Simulation summary

crystal, case, method, remark, result
"freestanding (100)-oriented ZrO2 thin film 6 cation layers thick, cut from the ferroelectric orthorhombic Pca2_1 phase", "polar along c, each face carrying 1 × 2 Cl in place of 1 O per 26 Å²", one-shot HSE06 on r2SCAN+rVV10 orbitals and geometries, not checked against measurements; the k-mesh can miss a band edge, ionisation energy (mean of both faces) 8.96 eV; electron affinity (mean of both faces) 3.99 eV; calculated band gap (counting any surface states) 4.97 eV
Cu(cod) adsorbed on Al-terminated θ-CuAl2(001), "cod: 1,5-cyclooctadiene", rev-vdW-DF2, -, shortest bond from adsorbate Cu to surface Cu 2.36 Å; shortest bond from adsorbate Cu to surface Al 2.56 Å; shortest bond from adsorbate C to surface Al 2.04 Å; longest C-C bond length within the adsorbate 1.55 Å; longest Cu-C bond length within the adsorbate 2.15 Å
reaction Ru(dmbd)(CO)3* + O* → Ru(CH3C(CH)C(CH2)CH3)(CO)3* + OH* on Ru(0001), "dmbd: 2,3-dimethylbutadiene", harmonic transition-state theory on optB88-vdW//rev-vdW-DF2, the same calculation in rev-vdW-DF2 missed its lab check on barriers; a ligand is bound by another atom than usual, "log10 of the forward rate constant in s⁻¹ (200 °C, per site at unit coverages) -6.1; log10 of the forward rate constant in s⁻¹ (300 °C, per site at unit coverages) -2.6; log10 of the forward rate constant in s⁻¹ (400 °C, per site at unit coverages) -0.1"
gas-phase OsO2Cl fragmenting into OsO2 and atomic chlorine, -, ωB97M-V//ωB97X-D3(BJ), not checked against measurements, bond dissociation energy at 0 K 4.09 eV